Computed values

* VSe2 [P-3m1]: DFT (LDA) (remark: not the ground state) magnetic moment 0.00 μB per atom
* MnZnCl4, ultrathin sheet: DFT-PBE magnetic moment 0.83 μB per atom
* (11-20) trigonal CdMnTe2 surface [P3m1, #156], 9.0 Å film: PBE+U (remark: not the ground state) magnetic moment 1.25 μB per atom
* PbBiFeTiO6 [Imm2]: DFT (r2SCAN) magnetic moment 0.50 μB per atom